Calculated properties

The reaction O-H* + Ru(EtCp)2 → O-Ru(EtCp)* + EtCpH (Ru(EtCp)2 = bis(ethylcyclopentadienyl)ruthenium) at a full inhibitor layer of benzoic acid (bound by PhCOOH + OH* → C7H5O2* + H2O; 0.7 per nm²) on methylated amorphous SiO₂ with 2.8 Si-CH₃/nm² and 1.4 OH/nm² (model of SiOCH) (lateral cell area 1.45 nm², under 10 Pa of gas) was studied in transition-state theory on HSE06-D3(BJ)//r2SCAN+rVV10 (remark: not checked against measurements; an unconfirmed saddle; one patch of a glass that a learned potential made; the separated products may be too high; the slab may have a lower form; with estimated vibrations), where its log10(r_net / s⁻¹) per site at 150 °C, competing reactions neglected equals -23.9, its log10(r_net / s⁻¹) per site at 250 °C, competing reactions neglected equals -18.5 and its log10(r_net / s⁻¹) per site at 350 °C, competing reactions neglected equals -15.1.
an adatom of Sn on free-standing monolayer 2H-MoTe2 was studied in r2SCAN+rVV10 (remark: the carrier is lower when delocalised; such values missed their lab check), where its (-/0) defect level above the top of the valence band equals 1.43 eV, its (-/0) defect level below the bottom of the conduction band equals -0.26 eV and its charge-state transition energy E(0/-1) on the absolute vacuum scale equals -3.64 eV.
Within CCSD(T)//ωB97X-D3(BJ), the gas-phase dissociative ionization e⁻ + Si(NMe2) → Si + NMe2⁺ + 2 e⁻ (remark: not checked against measurements; a ground state's spin is unsure; the ion is taken intact, though it has a lower isomer) is found to have a minimum energy thermochemically required for the reaction at 0 K of 12.89 eV.
Within DFT (r2SCAN), an O atom (bonded to 1 In, 1 Ga and 1 Zn; 3.33 Å from the defect) at an O vacancy (charge 0; the missing O was bonded to 1 In and 2 Zn; nearest metals Zn at 1.6 Å, Zn at 1.7 Å, In at 1.9 Å, Zn at 3.0 Å and Zn at 3.0 Å) in amorphous phase of In-Ga-Zn-O with 1:3:6 cation stoichiometry (remark: such values missed their lab check; a learned potential made the glass) is found to have a ¹⁷O quadrupolar coupling constant C_Q of 5.14 MHz and a quadrupole asymmetry parameter η of 0.51.
Sn on Ru's site next to a vacancy of Ru in hcp Ru (P63/mmc) (in the lowest form on its migration path) was studied in RPBE (remark: a rival form or path lies close; the same calculation in PBEsol missed its lab check), where its relaxation volume ΔV_rel equals 2.2 Å^3.
Within LAK + Landauer transport, the asymmetric 50.1° grain boundary (2 -3 0)/(-2 8 -7) (Σ39) in bcc Mo (remark: the same calculation in r2SCAN missed its lab check) is found to have an areal resistance of 1.03 fΩ m², a ⟨R⟩ for electrons impinging from the (2 -3 0) grain of 54.3 %, a ⟨R⟩ for electrons impinging from the (-2 8 -7) grain of 53.6 % and a Landauer conductance per unit area of 0.5246 ×10¹⁵ S/m².
Within HSE06 on r2SCAN geometries, Fe_Ga at the Ga core of the 30° Shockley partial dislocation in gallium(III) arsenide (No. 216) (Burgers vector 1/6⟨112⟩, line along ⟨110⟩, glide plane (111), core structure: glide set, with its core atoms paired along the line, one defect per 16.0 Å of line) (remark: not checked against measurements; includes the potential of a charged line, which depends on the cell) is found to have a +1/-1 charge-state transition energy at the dislocation core, referenced to the bulk valence band edge of 0.69 eV.
an interstitial water molecule (undissociated or as an OH pair) in a-In₂O₃ (Fermi level at the conduction band minimum, against water vapour) was studied in HISS (remark: a learned potential made the glass; not checked against measurements, and a related check on crystals missed; without dispersion), where its standard deviation over sites beside voids of the formation energy (charge 0, as two hydroxyls) equals 0.34 eV and its standard deviation over sites beside voids of the formation energy (charge 0, as a whole molecule) equals 0.27 eV.
Sm-substituted m-phase ZrO₂ (P21/c) with a Sm cation fraction of 6.25% and a compensating O-vacancy fraction of 1.56% (fully relaxed, single Zr₃₀Sm₂O₆₃ SQS) was studied in DFT (LDA), where its average clamped static dielectric constant equals 19.2, its minimum principal static dielectric constant (clamped, constant strain) equals 16.2, its middle principal static relative permittivity at fixed strain equals 19.8 and its ε_max^S (static, largest principal value) equals 21.7.
Si(100)-(2×1), with one H on each dimer atom, after replacing 1.7 H per nm² by Br (1.18 nm² cell) was studied in r2SCAN+rVV10, where its mean QTAIM (Bader) atomic charge of added Br bonded to 1 Si equals -0.70 e and its average Br–Si distance for added Br with 1 bonded Si neighbours equals 2.251 angstrom.
An O atom (bonded to 2 Ga and 2 Zn; 2.54 Å from the defect) at an O vacancy holding one H (charge +1; as H on metal; the missing O was bonded to 2 In, 1 Ga and 1 Zn; nearest metals In at 2.1 Å, Zn at 2.2 Å, Ga at 2.2 Å, In at 2.8 Å and Ga at 3.3 Å) in a-InGaZnO₄ obtained at a quenching rate of 3 K ps⁻¹ was studied in LAK on r2SCAN geometries (remark: such values missed their lab check; a learned potential made the glass; includes a lasting rearrangement of the glass), where its ¹⁷O quadrupolar coupling constant C_Q equals 2.63 MHz.
Within ωB97M-V//ωB97X-D3(BJ), the gas-phase dissociation SeF6 → SeF5 + F (remark: not checked against measurements) is found to have a bond dissociation energy D_0 of 3.62 eV.
Within DFT-PBEsol, the Σ65 (970)[001] symmetric tilt grain boundary in bcc W (remark: the same calculation in r2SCAN missed its lab check) is found to have a GB energy of 1.942 J m-2.
An O atom (bonded to 3 Ga; 2.78 Å from the defect) at an O vacancy holding one H (charge -1; as H on metal; the missing O was bonded to 3 Ga; nearest metals Ga at 1.6 Å, Ga at 1.8 Å, Ga at 2.1 Å, Ga at 3.4 Å and Ga at 3.6 Å) in amorphous In-Ga-Zn oxide (In:Ga:Zn = 1:3:2) was studied in LAK on r2SCAN geometries (remark: such values missed their lab check; a learned potential made the glass; metals trap two of the electrons, and in HSE06 such forms are almost never as stable as charge +1), where its ¹⁷O quadrupolar coupling constant C_Q equals 4.23 MHz.
a Ge2O≡Si• center near the interface of HfO₂/SiO₂ with Si₀.₇₅Ge₀.₂₅(001) coherently strained to Si (0.4 Å into the Si0.75Ge0.25 from interface 4, the lower (001) face of Si0.75Ge0.25 against SiO2, total charge 0, reaction: Si-H → bare Si + H on a nearby anion) was studied in hybrid DFT (HSE06) (remark: one path at one site in one model; the products have a lower arrangement; this method missed its lab check), where its activation energy of the reverse reaction equals 0.05 eV and its reaction energy (negative = exothermic) equals 2.55 eV.
Within DFT (r2SCAN), zirconium vacancy migration in zirconium mononitride (No. 225) (self-diffusion, element-rich limits from the pure elements or the onset of spontaneous vacancy formation, other compounds neglected) (remark: this method missed its lab check; diffusion in real samples may be far faster) is found to have an E_a for diffusion, equilibrium c_v, Zr-rich of 6.67 eV and an E_a for diffusion, equilibrium c_v, N-rich of 4.45 eV.